When the hafnium-carbon pair (Hf_Zr–C_O) in baddeleyite (ZrO₂) (charge +4, at a 3-fold site of O, C1 symmetry, local vibrational mode: the highest of 3) is calculated with r2SCAN meta-GGA (remark: the structure may be metastable in r2SCAN), the fractional contribution of the defect's carbon atom to the kinetic energy of the mode is 0.61, the mode kinetic energy fraction on O at 1.30 Å from the defect's C is 0.29 and the mode kinetic energy fraction on O at 1.32 Å from the defect's C is 0.09.
We ran r2SCAN meta-GGA on the yttrium-carbon pair (Y_Hf–C_O) in monoclinic HfO₂ (charge +2, at a 3-fold site of O, C1 symmetry, local vibrational mode: the 2nd highest of 2, mainly a stretch of O-C) and found that its fractional contribution of the defect's carbon atom to the kinetic energy of the mode is 0.62, its mode kinetic energy fraction on O at 1.43 Å from the defect's C is 0.28 and its mode kinetic energy fraction on O at 1.37 Å from the defect's C is 0.03.